First-principles data

We ran PBEsol on HSE06 geometries on Cr on B's site in BN (F-43m) (charge 0, spin 3/2, about C2v symmetry, nucleus: B with 4 N at 1.53 to 1.58 Å, 2.6 Å from the atom with the most spin, mean of 2 alike) and found that its isotropic hyperfine parameter a for ¹¹B is 5.64 MHz, its axial part b of the boron-11 hyperfine tensor (where A∥ = a + 2b) is 1.26 MHz, its CQ(¹¹B) is 0.23 MHz and its Voronoi spin population of the atom is 0.015 electrons.